Simulation summary

Al5P4Sb in #82 by GGA-PBEsol => density ρ 2.879 g cm⁻³, mean distance to the closest neighbouring atom 2.398 Å, a 8.849 Å, unit-cell parameter c 5.607 Å, average Al-site bond length (4 nearest neighbors) 2.429 Å
hcp Ir in #194 by r²SCAN => compression modulus 376 GPa [measured: Ir (fcc, Fm-3m): bulk modulus 370 GPa]